First-principles data

According to rev-vdW-DF2, Si3H8* on Co/Si-terminated CoSi(100) bearing 0.6 pre-adsorbed 1,4-diisopropyl-1,4-diazabutadiene (iPr-dad) molecules per nm² (1.56 nm² cell, iPr-dad: 1,4-diisopropyl-1,4-diazabutadiene) (remark: an adsorbate has partly split; an adsorbed state may be short-lived; it may split as it lands) has a shortest Si-Co distance (adsorbate Si, surface Co) of 2.29 Å, a shortest H-Co distance (adsorbate H, surface Co) of 1.52 Å, a shortest Si(adsorbate)–Si(surface) bond length of 2.42 Å, a maximum Si–H bond distance in the adsorbate of 1.88 Å and a maximum Si–Si bond distance in the adsorbate of 2.68 Å. According to rev-vdW-DF2, adsorbed SiH3SiHSiH3 on the silicon-terminated (111) surface of CoSi2 already bearing 1.8 PF3 per square nanometer (A = 1.12 nm²) (remark: an adsorbed state may be short-lived) has a shortest Si-Co distance (adsorbate Si, surface Co) of 2.38 Å, a shortest Si(adsorbate)–Si(surface) bond length of 2.76 Å, a maximum Si–H bond distance in the adsorbate of 1.51 Å and a maximum Si–Si bond distance in the adsorbate of 2.39 Å.